Simulation summary

* TaB (tantalum monoboride) in Fm3̄m, at the lattice parameters of TaC: DFT (r2SCAN) mean nearest-neighbor separation 2.231 Å, mean distance between the boron site and the 6 closest atoms 2.231 Å
* TaRh₃Co₃Al in Amm2, under +0.75% shear between [001] and [010]: DFT (r2SCAN) mean nearest-neighbor separation 2.554 Å, shortest bond length from Al to its first coordination sphere 2.557 Å, d_max from Al to its first coordination shell 2.750 Å
* Y5Mo2O12 in C2/m, +3% uniaxial strain along [100], other dimensions held: DFT (r2SCAN) mean nearest-neighbor separation 2.122 Å, shortest bond length from Mo to its first coordination sphere 1.935 Å, d_max from Mo to its first coordination shell 2.119 Å
* Ti2CoPt2CuAl2 in P-4m2, +4.5% shear strain between [001] and [100]: DFT-PBEsol (remark: not the ground state) mean nearest-neighbor separation 2.553 Å, shortest bond length from Pt to its first coordination sphere 2.566 Å, d_max from Pt to its first coordination shell 2.688 Å